Q: What does DFT-HSE06 give for V_O near the SiO2/Al0.25Ga0.75N interface on the polar faces of Al0.25Ga0.75N (a-SiO2, 1.0 Å from interface 1 on metal-polar Al0.25Ga0.75N(0001)) (remark: one site in one model; includes a wider rearrangement of the stack; this method missed its lab check)?
A: The thermodynamic charge transition level ε(+2/0) referenced to the Al0.25Ga0.75N valence band maximum is 2.25 eV.

Q: What does DFT-HSE06 give for an interface-adjacent H interstitial in the Al2O3/Al0.25Ga0.75N(0001) heterostructure (interface 2: amorphous Al2O3 on the (000-1) N-terminated face of Al0.25Ga0.75N, site 4.6 Å into the Al2O3, bonded to 1 O at q = +1, to 2 Al at q = -1) (remark: one site in one model; a metastable level; this method missed its lab check)?
A: The thermodynamic charge transition level ε(0/-1) referenced to the Al0.25Ga0.75N valence band maximum is 1.44 eV, the E_CBM(Al0.25Ga0.75N) − ε(0/-1) is 2.27 eV, the 0/-1 trap level above the valence band edge of amorphous Al2O3 is 2.11 eV and the EC − Et (0/-1, a-Al2O3) is 3.33 eV.

Q: What does DFT-HSE06 give for an N vacancy near the interface of Si3N4 on the polar faces of Al0.25Ga0.75N (3.9 Å into the Al0.25Ga0.75N from interface 1, the metal face, (0001), of Al0.25Ga0.75N against Si3N4, at a site bonded to 4 Ga) (remark: one site in one model; a metastable level; this method missed its lab check)?
A: The thermodynamic charge transition level ε(+3/+2) referenced to the Al0.25Ga0.75N valence band maximum is 0.69 eV, the E_CBM(Al0.25Ga0.75N) − ε(+3/+2) is 3.03 eV, the +3/+2 trap level above the valence band edge of amorphous Si3N4 is -0.11 eV, the EC − Et (+3/+2, a-Si3N4) is 4.55 eV, the thermodynamic charge transition level ε(+2/+1) referenced to the Al0.25Ga0.75N valence band maximum is 0.59 eV and the E_CBM(Al0.25Ga0.75N) − ε(+2/+1) is 3.14 eV.